Simulation summary

Compound & Space group & Method & Result \\
\hline
Mn2Ni3Ge & R-3m & r2SCAN & mean Bader charge (Mn) 0.74 e; mean Bader charge (Ni) -0.43 e; mean Bader charge (Ge) -0.20 e \\
Ta$_2$Nb$_3$B$_6$ & Cmmm, No. 65 & r2SCAN & mean Bader charge (Ta) 1.14 e; mean Bader charge (Nb) 1.21 e; mean Bader charge (B) -0.99 e \\
C$_{16}$H$_{16}$ClNO$_2$S & P$\bar{1}$, No. 2 & r2SCAN+rVV10 & mean Bader charge (C) 0.02 e; mean Bader charge (H) 0.09 e; mean Bader charge (O) -1.38 e; mean Bader charge (N) -1.34 e; mean Bader charge (S) 2.63 e; mean Bader charge (Cl) -0.25 e \\
Y$_6$Sn$_2$BiSe$_3$ & C2/m, No. 12 & r2SCAN+rVV10 & mean Bader charge (Y) 1.71 e; mean Bader charge (Sn) -1.96 e; mean Bader charge (Bi) -1.71 e; mean Bader charge (Se) -1.54 e \\
Cs$_3$Ag$_2$I$_7$ & I4/mmm, No. 139 & r2SCAN+rVV10 & mean Bader charge (Cs) 0.83 e; mean Bader charge (Ag) 0.42 e; mean Bader charge (I) -0.48 e \\
Y$_5$PdIn$_2$ & Pbam, No. 55 & r2SCAN & mean Bader charge (Y) 1.41 e; mean Bader charge (Pd) -2.55 e; mean Bader charge (In) -2.26 e \\
La$_3$Ni$_2$Rh$_2$Si$_4$ & Immm, No. 71 & r2SCAN & mean Bader charge (La) 1.55 e; mean Bader charge (Ni) -0.53 e; mean Bader charge (Rh) -1.21 e; mean Bader charge (Si) -0.29 e \\
CaY$_3$Co & Pm$\bar{3}$m, No. 221 & r2SCAN & mean Bader charge (Ca) 1.04 e; mean Bader charge (Y) 0.77 e; mean Bader charge (Co) -3.37 e \\
tetragonal Ho-Cu-Al compound HoCu₄Al₈ & I4/mmm & r2SCAN & mean Bader charge (Ho) 1.37 e; mean Bader charge (Cu) -1.51 e; mean Bader charge (Al) 0.58 e \\
ScHfN & P3m1, No. 156 & r2SCAN & mean Bader charge (Sc) 1.45 e; mean Bader charge (Hf) 0.57 e; mean Bader charge (N) -2.02 e \\
CrNi$_2$Rh$_3$ & Cmmm, No. 65 & r2SCAN & mean Bader charge (Cr) 0.95 e; mean Bader charge (Ni) 0.14 e; mean Bader charge (Rh) -0.41 e \\
Pt5Ag7 & Pm & r2SCAN & mean Bader charge (Pt) -0.24 e; mean Bader charge (Ag) 0.17 e \\
YMgGaS$_4$ & Imma, No. 74 & r2SCAN & mean Bader charge (Y) 2.03 e; mean Bader charge (Mg) 1.71 e; mean Bader charge (Ga) 1.39 e; mean Bader charge (S) -1.28 e \\
Ru$_2$Re(NH$_3$)$_{10}$Cl$_{10}$ & C2/m, No. 12 & r2SCAN+rVV10 & mean Bader charge (Ru) 1.36 e; mean Bader charge (Re) 1.83 e; mean Bader charge (N) -1.13 e; mean Bader charge (H) 0.43 e; mean Bader charge (Cl) -0.62 e \\
Mo2PtC & P-3m1 & r2SCAN & mean Bader charge (Mo) 1.06 e; mean Bader charge (Pt) -0.71 e; mean Bader charge (C) -1.41 e \\
MgTi$_4$GaC$_2$ & P$\bar{6}$m2, No. 187 & r2SCAN & mean Bader charge (Mg) 0.93 e; mean Bader charge (Ti) 1.14 e; mean Bader charge (Ga) -0.95 e; mean Bader charge (C) -2.23 e \\
AgPtO3 & Fd-3m & r2SCAN & mean Bader charge (Ag) 0.79 e; mean Bader charge (Pt) 1.78 e; mean Bader charge (O) -0.85 e \\
AgAu2Zn & Immm & r2SCAN & mean Bader charge (Ag) 0.11 e; mean Bader charge (Au) -0.35 e; mean Bader charge (Zn) 0.59 e \\
Ta$_2$FeNi & Amm2, No. 38 & r2SCAN & mean Bader charge (Ta) 1.12 e; mean Bader charge (Fe) -1.07 e; mean Bader charge (Ni) -1.16 e \\
Fe$_2$I$_5$Br & P1, No. 1 & r2SCAN+U+rVV10 & mean Bader charge (Fe) 1.15 e; mean Bader charge (I) -0.36 e; mean Bader charge (Br) -0.50 e \\
orthorhombic yttrium gold telluride Y₄AuTe₃ & Cmmm & r2SCAN+rVV10 & mean Bader charge (Y) 1.72 e; mean Bader charge (Au) -2.39 e; mean Bader charge (Te) -1.49 e \\
Hf$_4$RhIr$_2$ & R$\bar{3}$m, No. 166 & r2SCAN & mean Bader charge (Hf) 1.62 e; mean Bader charge (Rh) -1.30 e; mean Bader charge (Ir) -2.60 e \\
V$_2$P$_3$O$_{10}$ & P2$_1$/m, No. 11 & r2SCAN+U & mean Bader charge (V) 1.85 e; mean Bader charge (P) 3.90 e; mean Bader charge (O) -1.54 e \\
LaMgIn$_6$ & P4/mmm, No. 123 & r2SCAN & mean Bader charge (La) 1.25 e; mean Bader charge (Mg) 1.45 e; mean Bader charge (In) -0.45 e \\